Q: What does r2SCAN+SOC give for Cl substituting for Te (site 1 of 2) in Sc6As2Te3Se in P-1 (1 in 9) (remark: doubtful: it includes the strain energy of another functional's geometry)?
A: The ΔE_sub is -0.1 eV.

Task: estimate the HSE06+D3 result for a sheet of Sc2BiSbTe6 in Cm (1 layer) (remark: doubtful).
Answer: IP 5.5 eV

Task: estimate the HSE06 hybrid DFT result for a (100) film of hafnium iridium silicide (Hf2IrSi2) (about 8 Å thick (on the ordered crystal's own axes), with Co for the outermost Ir) (remark: doubtful).
Answer: work function φ 4.1 eV

Q: What does DFT (PBEsol) give for a neutral chlorine-site vacancy (V_Cl) (site 3 of 3) in a sheet of Nb3TeCl7 (33-atom cell) (remark: doubtful)?
A: The IP is 5.0 eV.

Task: estimate the DFT (PBEsol) result for a neutral sulfur-site vacancy (V_S) in monoclinic Al2Cs2P2S in C2/m (35-atom cell, from the pure elements).
Answer: defect formation enthalpy ΔH_f 3.3 eV

Task: estimate the r2SCAN+rVV10 result for the (110) surface of Hf3Mn2Pd in P4/mmm (6.7 Å film).
Answer: electronic DOS in a window of about ±0.2 eV centered on the Fermi energy 0.855 states/eV per atom, electron spin polarization in an energy window around E_F -47.52 % and largest on-site spin moment 3.234 μB

Task: estimate the HSE06 hybrid DFT result for arsenic substituting for phosphorus (As_P) in hexagonal bismuth phosphate in P3_121 (1 in 6).
Answer: calculated widest DOS gap near the Fermi level E_F 5.462 eV and calculated gap between the highest occupied and lowest unoccupied levels 5.462 eV
Experimentally, undoped BiPO4 (phase not stated) has an optical gap of 4.2 eV (Tauc-type extrapolation, hydrothermal powder, UV-Vis diffuse reflectance).

Task: estimate the PET-OMAD-S+D3(BJ) (machine-learned potential) result for a neutral aluminum-site vacancy (V_Al) in hexagonal gallium aluminum selenide (Ga3AlSe4) in P6_3mc (48-atom cell, from the pure elements).
Answer: defect formation enthalpy ΔH_f 2.9 eV